Task: estimate the CCSD(T)//PBE0-D3(BJ) result for the gas-phase reaction [YI3]2 → 2 YI3 (remark: not checked against measurements).
Answer: dissociation enthalpy at 298 K 206.9 kJ/mol

Task: estimate the rev-vdW-DF2//PBE0-D3(BJ) result for the gas-phase reaction Al2(N(CH3)2)6 → 2 Al(N(CH3)2)3 (remark: not checked against measurements).
Answer: dissociation enthalpy at 298 K 175.1 kJ/mol